First-principles data

a-InGaZnO$_4$ (low density, 4.75 g/cc), O atom (bonded to 1 In and 2 Zn; 2.72 Å from the defect) at an O vacancy holding one H (charge +1; as H on metal; the missing O was bonded to 3 In; nearest metals In at 2.2 Å, In at 2.2 Å, In at 3.0 Å, Zn at 3.2 Å and In at 3.7 Å) by HSE06 on r2SCAN geometries (remark: such values missed their lab check; a learned potential made the glass) → ¹⁷O C_Q 6.40 MHz